{"compound": "K2PtHg", "space_group": "Fm-3m", "method": "LDA", "net magnetic moment [μB per atom]": 0.00}
{"compound": "FePd5CuIn", "space_group": "P4/mmm", "method": "r2SCAN", "largest atomic moment [μB]": 3.52, "magnetisation [T]": 0.42, "size of the spin polarisation at Fermi level [%]": 15, "lead of parallel spins over the best other order [meV per magnetic atom]": 36}
{"compound": "TaRu2Zn", "space_group": "Fm-3m", "method": "r2SCAN", "density [g/cm³]": 12.86, "cohesive energy [eV/atom]": 5.88, "states at Fermi level [per eV per atom]": 0.84}
{"compound": "InGaTe2", "space_group": "Pm", "method": "derived from a calculation of effective masses (r2SCAN on HSE06+D3's structure, without spin-orbit coupling)", "contrast between the electrons' and the holes' directions in r2SCAN": 7.9}
{"compound": "PbHfSe3", "space_group": "Pnma", "method": "r2SCAN, of the electrons alone, at long wavelengths", "birefringence": 0.339, "refractive index": 3.029}
{"compound": "kyawthuite (bismuth antimonate)", "method": "HSE06", "computed least direct gap [eV]": 4.39, "density [g/cm³]": 8.25, "energy above competing phases [meV/atom]": -68}
{"compound": "NaIn2Sn", "space_group": "P4/mmm", "method": "PBE", "density [g/cm³]": 5.81, "energy above competing phases [meV/atom]": 15, "cohesive energy [eV/atom]": 2.33, "states at Fermi level [per eV per atom]": 0.39}
{"compound": "lithium thiocyanate (LiSCN)", "space_group": "C2/m", "method": "r2SCAN, of the electrons alone, at long wavelengths", "birefringence": 0.435, "refractive index": 1.757}
{"compound": "Li2Tl2SiS4", "space_group": "C222", "method": "r2SCAN", "formation energy [eV per atom]": -0.95}
{"compound": "Na3LuSi2O6(OH)2", "space_group": "C2/c", "method": "r2SCAN", "formation energy [eV per atom]": -2.53}
{"compound": "NaBiTeO6", "space_group": "P312", "method": "r2SCAN", "static permittivity behind the polarons": 8.7}
{"compound": "CaPd3PbS2", "space_group": "R-3m", "method": "r2SCAN", "net magnetic moment [μB per atom]": 0.00}
{"compound": "thallium(I) iodate (TlIO3)", "space_group": "R3m", "method": "r2SCAN", "volume [Å³ per atom]": 18.6}
{"compound": "NaCdP", "space_group": "Pnma", "method": "HSE06+D3", "computed band gap [eV]": 1.13}
{"compound": "Ca3Y5P4", "space_group": "R-3m", "method": "r2SCAN", "volume [Å³ per atom]": 29.6}
{"compound": "bismuth manganite (BiMnO3)", "space_group": "R3c", "method": "r2SCAN", "largest atomic moment [μB]": 3.42, "magnetisation [T]": 0.76, "size of the spin polarisation at Fermi level [%]": 100, "experiment": "BiMnO3 (monoclinic perovskite, C2): ordered moment 3.2 μB (for Mn, 20 K, neutron powder diffraction); BiMnO3 (phase not stated): saturation moment per atom 0.72 μB (bulk, low temperature, per perovskite unit cell)"}